Computed values

compound	space group	case	functional	result	experiment
Ag2ZrCl6	R-3, #148	+2% (0001) biaxial strain	r2SCAN+D3(BJ)	lattice constant a 6.717 Å; lattice constant c 17.23 Å; density 3.847 g/cm³; mean distance to the nearest neighbour 2.505 Å; shortest distance from Zr to its first shell of neighbours 2.478 Å; longest distance from Zr to its first shell of neighbours 2.478 Å	-
zincblende BeSe	F-43m, #216	-2.4% (111) biaxial strain	r2SCAN meta-GGA	lattice constant a 5.101 Å; density 4.405 g/cm³; mean distance to the nearest neighbour 2.200 Å; shortest distance from Se to its first shell of neighbours 2.200 Å; longest distance from Se to its first shell of neighbours 2.236 Å; strain normal to the (111) plane 0.945 %	unstrained BeSe (sphalerite, F-43m): a = 5.13 Å, density = 4.315 g/cm³